Computed values

When the reaction Si-H* + SiH2Me2 → Si-SiHMe2* + H2 (ligand exchange on a hydrogen-ended surface) on hydrogen-passivated Si(100)-2×1 surface with one H bonded to each dimer Si atom (periodic cell with a 1.18 nm² cross section) is calculated with rev-vdW-DF2//r²SCAN+rVV10 (remark: not checked against measurements), the activation barrier (from the adsorbed state) is 2.09 eV, the transition-state energy (relative to the separated reactants) is 1.78 eV, the reverse barrier (from the adsorbed products) is 2.16 eV and the overall barrier (largest rise from any state to a later one, desorption included) is 2.09 eV.
When the reaction O-H* + O-Mn(EtCp)* → (O)2Mn* + EtCpH (later ligand exchange; following O-H* + Mn(EtCp)2 → O-Mn(EtCp)* + EtCpH; the grafted Mn is bonded to one O and one OH of the surface) on amorphous SiO2 with 4.1 OH per nm² (1.45 nm² cell) is calculated with rev-vdW-DF2//r²SCAN+rVV10 (remark: r2SCAN+rVV10 missed its lab check on barriers; one patch of a glass that a learned potential made; the reference surface isn't in its lowest form), the activation barrier (from the start of the path) is 0.33 eV, the reverse barrier (from the adsorbed products) is 0.63 eV and the overall barrier (largest rise from any state to a later one, desorption included) is 1.18 eV.
When the reaction SiH2(NEt2)2 → SiH2(NEt2)* + NEt2* (dissociative adsorption) on bare Ge(100), with buckled dimers (p(2×2)) (1.28 nm² cell) is calculated with r²SCAN+rVV10 (remark: this method missed its lab check on barriers; crowded by its periodic images), the activation barrier (from the adsorbed state) is 0.47 eV, the transition-state energy (relative to the separated reactants) is -0.94 eV, the reverse barrier is 0.36 eV and the overall barrier (largest rise from any state to a later one) is 0.47 eV.
When the etch step (*N)2SiF2 + H2O(g) → (*N)SiF2(OH) + *NH (H2O breaking the Si-N back bond; once the site has reacted with 1 HF) on β-Si3N4(10-10) with 4.5 NH2 and 4.5 NH per nm² (1.32 nm² cell) is calculated with r²SCAN+rVV10 (remark: this method missed its lab check on barriers; a lower path may exist), the activation barrier (from the adsorbed state) is 1.94 eV, the transition-state energy (relative to the separated reactants) is 1.23 eV and the reverse barrier is 1.70 eV.
When the reaction TiCl4 → TiCl3* + Cl* (dissociative adsorption) on uncovered GaAs(110) surface (1.35 nm² slab cell) is calculated with HSE06-D3(BJ)//r²SCAN+rVV10 (remark: r2SCAN+rVV10 missed its lab check on barriers), the activation barrier (from the adsorbed state) is 0.13 eV, the transition-state energy (relative to the separated reactants) is -1.12 eV, the reverse barrier is 0.30 eV and the overall barrier (largest rise from any state to a later one) is 0.13 eV.
We ran r²SCAN+rVV10 on the reaction SiH4 → SiH3* + H* (dissociative adsorption) on bare α-Al2O3(0001) (periodic cell with a 1.37 nm² cross section) (remark: this method missed its lab check on barriers; other bonds change too) and found that its activation barrier (from the adsorbed state) is 0.29 eV, its transition-state energy (relative to the separated reactants) is -0.26 eV and its reverse barrier is 1.87 eV.
When the etch step (*Si)GeF3 + HF(g) → *SiH + GeF4(g) (HF breaking the last Ge-Si back bond; once the site has reacted with 2 HF) on H-covered Si0.5Ge0.5(100) surface (2×1, 1 H on each dimer atom) (Ge site with initial Ge-F bond lengths of 1.73, 1.75 and 1.75 Å and Ge-Si of 2.39 Å, cleavage of the 2.39 Å bond, 1.22 nm² surface cell) is calculated with HSE06-D3(BJ)//r²SCAN+rVV10 with a CCSD(T) cluster correction (remark: r2SCAN+rVV10 missed its lab check on barriers; one random arrangement of the alloy), the activation barrier (from the adsorbed state) is 2.48 eV and the transition-state energy (relative to the separated reactants) is 2.13 eV.
We ran r²SCAN+rVV10 on the etch step COF2(g) → COF (on 1 Ni and 1 O) + F (on 2 Ni), with the surface's Ni-O parted (COF2 breaking its C-F bond) on bare (100) facet of NiO (lateral cell area of 1.38 nm²) (remark: not checked against measurements; a higher saddle may lie on the way; a lower path may exist; no Hubbard U; the path starts from an adduct; the saddle covers only a later part of the step; the saddle covers only part of the step; the saddle may be that of another motion) and found that its activation barrier (from the adsorbed state) is 0.67 eV, its transition-state energy (relative to the separated reactants) is -0.48 eV and its reverse barrier is 0.06 eV.